Calculated properties

KSmS$_2$(10$\bar{1}$4)/CaHBr(001) interface
functional: r2SCAN+rVV10
W$_{sep}$: 0.242 J/m2
smallest cross-interface atomic separation: 3.34 Å
potential step due to the interface dipole: 0.00446 eV

film of TiSi on ZnS(110)
functional: r2SCAN with HSE06 band edges
remark: this method failed a lab check: a barrier's change between two contacts on one III–V crystal; this method failed a lab check: a barrier's change between two nitrides or other such compounds on Si or Ge
φ$_{Bn}$: 1.36 eV
φ$_{Bp}$: 2.00 eV

vertical SnO/WSi$_2$N$_4$ heterostructure of monolayers
functional: HSE06 with r2SCAN's spin-orbit shift
calculated bandgap of the bottom layer: 2.73 eV
calculated bandgap of the top layer: 3.96 eV

VN(100)/RuO$_2$(110) interface
functional: r2SCAN+rVV10
W$_{sep}$: 1.86 J/m2
smallest cross-interface atomic separation: 1.72 Å
contact potential: -1.70 eV

Ca(111)/Ga-terminated 211 MAX-structured Ti$_2$GaC(0001) interface
functional: r2SCAN+rVV10
W$_{sep}$: 2.11 J/m2
metal–substrate work of adhesion W$_a$ (not exceeding 2σ_metal): 1.12 J/m2
contact angle θ: 0 degrees
interface distance d$_{int}$: 2.13 Å

Fm-3m Pt(110) on Ia-3 La2O3(110)
functional: r2SCAN+rVV10 with HSE06 band edges
remark: this method failed a lab check: a barrier's change between two metals on one substrate
φ$_{Bn}$: 2.19 eV
φ$_{Bp}$: 2.72 eV

Pm-3m YZn(110) on R3m InSe(0001)
functional: r2SCAN+rVV10 with HSE06 band edges
remark: this method failed a lab check: a barrier's change between two metals on one substrate
φ$_{Bn}$: 0.818 eV
φ$_{Bp}$: 0.306 eV

Fm-3m NdS(100) on P63mc KSnAs(10-10)
functional: r2SCAN+rVV10
remark: this method failed a lab check: work of separation
W$_{sep}$: 0.826 J/m2

Cmce Ga(111) on I4/mcm CuAl2(110)
functional: r2SCAN+rVV10
W$_{sep}$: 1.74 J/m2
smallest cross-interface atomic separation: 2.45 Å
contact potential: 0.0588 eV

SrZn$_2$P$_2$(0001) with an Au(100) overlayer
functional: r2SCAN+rVV10 with HSE06 band edges
remark: this method failed a lab check: a barrier's change between two metals on one substrate
φ$_{Bn}$: 0.822 eV
φ$_{Bp}$: 0.623 eV

zircon-type ScVO$_4$
functional: a fit to the RPA's screening (on r2SCAN's bands)
range-separation parameter of the model dielectric function: 1.42 Å⁻¹

vertical CdBr$_2$/WS$_2$ heterostructure of monolayers
functional: r2SCAN+rVV10 with HSE06 band edges
remark: this method failed a lab check: barrier for holes
valence band offset ΔE$_v$ (positive if lower in the top layer): 2.05 eV

a-ZrO$_2$/CaV interface
functional: r²SCAN
remark: a learned potential made the glass; this method failed a lab check: effective work function on HfO₂
effective work function of the metal on the dielectric: 3.53 eV

Be(0001)/trigonal Si$_3$N$_4$(10$\bar{1}$0) interface
functional: r2SCAN+rVV10
smallest cross-interface atomic separation: 1.58 Å
potential step due to the interface dipole: 0.557 eV

Hf$_2$Ge(211)/RbYS$_2$(0001) interface
functional: r2SCAN+rVV10
smallest cross-interface atomic separation: 3.78 Å
potential step due to the interface dipole: 2.34 eV

Ge$_3$Te$_2$Se [P3m1]
functional: r2SCAN+rVV10
heat of formation: -0.1 eV per atom